BaCuSnO4 (space group I4mm), under an applied pressure of 8 GPa / r2SCAN+rVV10 (remark: doubtful) / electronic density of states near the Fermi level (within about 0.2 eV): 0.114 states/eV per atom
Sn3Sb2 (space group Pn-3m) / r2SCAN (remark: doubtful: the k-mesh, or the interpolation on it, may be too coarse) / electronic density of states near the Fermi level (within about 0.2 eV): 0.328 states/eV per atom
cubic SrVO3 (space group Pm-3m) / PBE / electronic density of states near the Fermi level (within about 0.2 eV): 0.313 states/eV per atom / largest on-site spin moment: 0.000 μB
TiSe2, 2D sheet, +1% equibiaxial in-plane strain / PBE / electronic density of states near the Fermi level (within about 0.2 eV): 0.248 states/eV per atom / ΔE vs. the undeformed cell: 0.668 meV per atom / mean in-plane 2D stress (positive = tensile): 0.690 N/m
Ta4VCN4 (space group Cm), uniaxially strained by -3% along [001] / PBE / electronic density of states near the Fermi level (within about 0.2 eV): 0.400 states/eV per atom / ΔE vs. the undeformed cell: 15.27 meV per atom / uniaxial stress (+ tensile, − compressive): -15.10 GPa
TaNbN2 (space group Pmm2) / PW91 / electronic density of states near the Fermi level (within about 0.2 eV): 0.060 states/eV per atom
L12 AuCu3 (space group Pm-3m), +2% uniaxial strain along [001] / PBE / electronic density of states near the Fermi level (within about 0.2 eV): 0.297 states/eV per atom / average Fermi velocity: 8.322 10⁵ m/s
hexagonal Ni2In (space group P63/mmc), at 4 GPa / PBEsol / electronic density of states near the Fermi level (within about 0.2 eV): 0.660 states/eV per atom